1. reaction Pt(CH3)2(cod)* + H* → Pt(CH3)(cod)* + CH4* on Pt(111), cod: 1,5-cyclooctadiene: rev-vdW-DF2 dTS(Pt-C), breaking bond 2.35 Å, TS C···H distance (bond formation) 1.53 Å, imaginary frequency of the transition state (magnitude, rigid slab) 681 cm^-1, net atomic Bader charges summed over the adsorbate in the transition state 0.53 e, zero-point energy correction to the forward activation energy -0.02 eV